beta-Ga2O3 (C2/m), Fe on Ga's site next to Sn on Ga's site, charge +1, spin 5/2, on the Ga site with 6 O at a mean 2.00 Å and the Ga site with 6 O at a mean 2.00 Å, about C1 symmetry, nucleus: Fe with 6 O at 1.93 to 2.18 Å, part of the defect and with the most spin; PBEsol on HSE06 geometries; spin-up minus spin-down electron count in the atom's Voronoi cell: 4.046 electrons
C (#227), Se_C defect, charge state +1, 1 unpaired electron, free-carrier scattering neglected, defect concentration 1 × 10²⁰ cm⁻³; PBEsol (partly with r²SCAN force constants) + T-matrix and Boltzmann transport (remark: the same calculation in r2SCAN missed its lab check on dopants that give free carriers; leaves out scattering by the defect's spin or reorientation; from a small supercell, whose images affect the defect strongly); mean inverse phonon lifetime at 4 THz from defect-induced force-constant changes alone: 18 ns⁻¹; mean inverse phonon lifetime at 6 THz from defect-induced force-constant changes alone: 530 ns⁻¹; mean inverse phonon lifetime at 8 THz from defect-induced force-constant changes alone: 120 ns⁻¹; mean inverse phonon lifetime at 12 THz from defect-induced force-constant changes alone: 130 ns⁻¹; mean inverse phonon lifetime at 16 THz from defect-induced force-constant changes alone: 130 ns⁻¹; mean inverse phonon lifetime at 24 THz from defect-induced force-constant changes alone: 87 ns⁻¹
bare Mo(110), band of the symmetric stretch of H bonded to B and Mo (mixed with the antisymmetric stretch of H bonded to B and Mo; the highest in wavenumber of 3 such; one mode per cell) at the reacting site after the step BH3 → BH2* + H*, 1.1 nm² cell; rev-vdW-DF2 (remark: such values missed their lab check in r2SCAN+rVV10; the product may have lower forms); harmonic frequency: 2257 1/cm
4H-SiC, Sc_Si–Mg_Si center, 4H polytype, charge -1, spin 1, on the hexagonal site of Si and the quasi-cubic site of Si, about C1 symmetry, nucleus: Si with 4 C at 1.81 to 1.89 Å, 1.81 Å from the atom with the most spin; PBEsol on HSE06 geometries (remark: the ground state is unsure; the isotropic part lacks core polarization); Fermi-contact hyperfine coupling a for silicon-29: 8.62 MHz; ²⁹Si anisotropic hyperfine parameter b (with A∥ = a + 2b): 0.06 MHz
amorphous oxide with a metal composition of In:Ga:Zn = 2:3:1, O atom (bonded to 1 In and 2 Ga at 1.85 to 2.27 Å), pristine structure from quench run 3; LAK on r²SCAN geometries (remark: such values missed their lab check; a learned potential made the glass); ¹⁷O quadrupolar coupling constant C_Q: 5.18 MHz
an As dangling bond (backed by two Ga) with added NH2 near the interface of Al2O3 on As-terminated GaAs(001), 0.7 Å into the GaAs from interface 1, the upper As-terminated (001) face of GaAs against Al2O3; r²SCAN (remark: one site in one model; the site was built around H, so may be tight; a lower structure may be missing; the passivant also bonds to other atoms; a nearby site is lower; a lower state of another sort isn't counted; not checked against measurements); E_b (positive if bound) relative to an isolated NH2 radical at fixed charge 0: 2.77 eV; NH2 removal energy to a free NH2 radical with E_F at the GaAs valence-band maximum: 2.03 eV; energy released on binding a free NH2 radical, Fermi level at the middle of the GaAs band gap: 2.46 eV; ΔE_b (positive if bound) relative to a free NH2 radical for E_F = E_CBM(GaAs): 2.38 eV
hydroxylated (001) surface of anatase TiO2 with 4.7 terminal OH groups per nm², surface Ti atom (bonded to 5 O, and to O of the adsorbate; 1.5 Å below the adsorbate-free surface's top heavy atom) beside the adsorbed product of the step O-H* + Ti(OEt)4 → O-Ti(OEt)3* + EtOH, θ = 0.78 nm⁻²; HSE06 ΔSCF on r²SCAN+rVV10 geometries (remark: its lab check passed, but had no case like this; the real surface's full reconstruction is left out; its calibration, in a metal, may not carry over; the product may have lower forms; less sure for a transition metal in a compound); Ti 2p3/2 core ionization energy (relative to the vacuum level of the surface with no adsorbate, calibrated using one experimental peak): 463.67 eV
initially bare Au(100), after adsorbing 5.9 I per nm², 1.34 nm² cell; r²SCAN+rVV10 (remark: from a provisional projection); ⟨ICOHP⟩ of I–Au bonds, added I bound to 2 Au: -1.57 eV; ICOBI bond index of the I–Au bonds, averaged over added I with Au coordination number 2: 0.31